Task: estimate the r2SCAN+rVV10 result for Mg-doped, O-deficient tetragonal ZrO2 (P42/nmc) with Mg on 3.12% of cation sites and compensating vacancies on 1.56% of O sites (film constrained in plane to the (111) net of the polar phase, biaxially strained by +2%, own lowest-energy orientation, alloy modeled by one Zr31MgO63 SQS) (remark: the tetragonal cell is distorted, and is tetragonal only on average).
Answer: volume per cation 34.16 Å^3 and mean of the two in-plane normal stresses (positive in tension) 3.3 GPa